First-principles data

Formula; Space group; Case; Functional; Remark; Result
BaBiCuF7; Pna21; -; DFT (r2SCAN); -; "mass per unit volume 6.31 g cm⁻³; decomposition energy ΔEd (compound minus competing phases) 26 meV atom⁻¹; cohesive energy 4.29 eV per atom"
GaNi6Co; No. 123; -; DFT (r2SCAN); -; "shear modulus of elasticity 95 GPa; modulus of elasticity in tension 249 GPa"
PbCdPd2; No. 225; -; r2SCAN+rVV10; -; incompressibility 119 GPa
Ga5Ge2; No. 160; -; DFT (r2SCAN); -; "mass per unit volume 5.08 g cm⁻³; decomposition energy ΔEd (compound minus competing phases) 1 meV atom⁻¹; cohesive energy 3.13 eV per atom"
V2Al3Y3O12; No. 230; -; r2SCAN+U; -; mean atomic volume 11.3 Å³/atom
In2CaSb2; No. 166; -; r2SCAN+rVV10; -; net magnetic moment μ 0.00 μ_B/atom
GeSi2Se6; No. 162; -; r2SCAN+rVV10; -; "mass per unit volume 5.02 g cm⁻³; decomposition energy ΔEd (compound minus competing phases) 119 meV atom⁻¹; cohesive energy 3.64 eV per atom"
AlSrO2F; No. 20; -; DFT (r2SCAN); -; net magnetic moment μ 0.00 μ_B/atom
W2PdBeO8; No. 84; -; DFT (r2SCAN); -; "mass per unit volume 3.93 g cm⁻³; decomposition energy ΔEd (compound minus competing phases) 109 meV atom⁻¹; cohesive energy 5.91 eV per atom"
LiSiBO4; No. 7; -; evGW0 from r2SCAN; -; smallest direct gap from eigenvalue self-consistent GW0 10.55 eV
WOCl2; No. 12; -; r2SCAN+U+rVV10; the magnetic order is undecided; net magnetic moment μ 0.00 μ_B/atom
HfCoNi4; F-43m; (211) surface; DFT (r2SCAN); -; surface energy γ 2.47 J/m²